crystal & symmetry & system & functional & remark & result & lab value \\
\hline
C₆H₁₃ClN₂ & #36 & at 2 GPa & r2SCAN+D3(BJ) & - & lowest optical phonon frequency at Γ (imaginary shown as negative) 61.54 cm⁻¹ & - \\
Pb₂VMo₂Se₁₀ & #164 & - & PET-OMat-S (machine-learned potential) & doubtful: it includes the strain energy of another functional's geometry & heat of formation -0.20 eV/atom & - \\
CaMnPH & #186 & - & DFT (r2SCAN) & not the ground state; doubtful: it relaxed to a cell whose proportions differ from the given one's by over 8% & heat of formation -0.78 eV/atom & - \\
CuMnGaS3 & P1 & spins up-up-down-down & DFT (r2SCAN) & - & total magnetic moment per atom 0.00 Bohr magnetons per atom & - \\
Lu₄FeCd₃ & #123 & - & hybrid DFT (HSE06) & - & theoretical band-gap energy 0.00 eV & - \\
Mn₃STe₂ & #156 & - & DFT (PBEsol) & - & density of states within about 0.4 eV of the Fermi energy 0.802 states/eV per atom; spin polarization near the Fermi level -66.59 %; largest local spin magnetic moment μ_spin 4.323 Bohr magnetons & - \\
URuGa & #189 & +1.5% uniaxial strain along [0001] & DFT (PBEsol) & - & lattice constant a 6.638 Å; cell parameter along the c axis 4.124 Å; ρ 12.94 g/cm^3; average distance from each atom to its closest neighbor 2.669 Å; shortest Ga nearest-neighbour distance 2.587 Å; longest Ga–neighbour distance in the first coordination sphere 3.202 Å & unstrained URuGa (Fe2P type, P-62m): a = 7.076 Å \\
ordered W₀.₅Mo₀.₅ReTe₄ & #44 & - & r2SCAN+rVV10 & - & lattice constant a 3.619 Å; unit-cell edge length b 27.66 Å; cell parameter along the c axis 6.275 Å; ρ 8.845 g/cm^3; average distance from each atom to its closest neighbor 2.707 Å & - \\
BaCuSbTe₃ & #11 & - & hybrid DFT (HSE06) & - & heat of formation -0.77 eV/atom & - \\
Ag₂SbGaTe₄ & #40 & - & DFT (r2SCAN) & - & heat of formation -0.12 eV/atom & - \\
C₁₈H₈N₄Te₂ & #12 & at 1 GPa & HISS & - & theoretical band-gap energy 0.00 eV & - \\
Co2Ir3Al4 & Pmmm & - & PET-OMat-S (machine-learned potential) & without LO-TO splitting & maximum zone-center phonon frequency (no LO-TO splitting) 391 cm⁻¹ & - \\
HfSSe & #12 & at 1.5 GPa & B1WC & - & theoretical band-gap energy 1.28 eV & - \\
Pt₃SSe₅ & #157 & - & rev-vdW-DF2 & - & c44 34.79 GPa; Voigt-Reuss-Hill Poisson ratio ν_VRH 0.241 & - \\
CrFePt₆ & #123 & - & PBEsol+DMFT & - & highest long-lived on-site d-electron moment in the paramagnetic (PM) phase 3.609 Bohr magnetons; max. d-shell μ_inst 3.833 Bohr magnetons & - \\
Cs2HfF4Br2 & C2/m & - & PET-MAD-S 1.6 (machine-learned potential) & doubtful: it relaxed to a cell whose proportions differ from the given one's by over 8% & heat of formation -3.15 eV/atom & - \\
ordered RbAl₀.₅Ga₀.₅S₂ & #5 & - & DFT (PBEsol) & doubtful: the cell may not be fully relaxed & CBM effective mass 0.39 mₑ & - \\
Ag₇In & #47 & - & vdW-DF3-opt2 & - & theoretical band-gap energy 0.00 eV & - \\
ordered Ga₀.₇₅Al₀.₂₅N & #156 & +0.8% uniaxial strain along [0001] & GFN1-xTB (tight binding) & - & mean atomic volume 12.9 Å³/atom & - \\
MnRu₂Al₃ & #123 & - & WC & - & density of states within about 0.2 eV of the Fermi energy 0.620 states/eV per atom; spin polarization near the Fermi level -23.21 %; largest local spin magnetic moment μ_spin 2.315 Bohr magnetons; magnetocrystalline anisotropy energy (positive for an easy axis) -0.057 meV atom⁻¹; MAE per unit volume (positive for easy-axis anisotropy) -0.686 MJ/m³; μ_orb of the most magnetic element 0.058 Bohr magnetons & - \\
MnCr₂SnSe₆ & #146 & on the lattice of MnCr2GeSe6 & TM & - & total magnetic moment per atom 1.08 Bohr magnetons per atom & - \\
Nb₃Mo₂Cu & #65 & - & MACE-MPA-0 (machine-learned potential) & - & mean atomic volume 16.4 Å³/atom & - \\
CsCl-type MgO & - & at 8 GPa & LMBJ & - & direction-averaged hole mass mh (harmonic mean) 1.201 mₑ & - \\
Hf₃CrSe₈ & #164 & - & PBEsol+DMFT & - & theoretical band-gap energy 0.00 eV & - \\